At the PET-OMat-S (machine-learned potential) level, CrWSn2S8 (Pmm2, orthorhombic) shows a bulk modulus of 29 GPa. At the PBE+D3(BJ) level, ordered NbMoS1.5Se2.5 (P3m1, trigonal) shows a volume of 19.5 Å³ per atom.